pair of bare Co(0001) and, as its reference, amorphous SiO<sub>2</sub> with 4.1 OH/nm², initial uptake of dicarbonyl(cyclopentadienyl)(ethyl)ruthenium with no inhibitor, precursor at 10 Pa | transition-state theory on optB88-vdW//r²SCAN+rVV10 (no better than guessing on published processes) (remark: r2SCAN+rVV10 missed its lab check on sticking probabilities; first steps on ideal surfaces, not a film's selectivity; one patch of a glass that a learned potential made; the slab has a lower form; this approach missed its lab check on selectivity; uptake on Co(0001) may be too high; uptake on SiO2 is rough) | log10 of the uptake rate on Co(0001) over that on SiO2 (150 °C): 3.1 | log10 of the uptake rate on Co(0001) over that on SiO2 (250 °C): 3.5 | log10 of the uptake rate on Co(0001) over that on SiO2 (350 °C): 3.8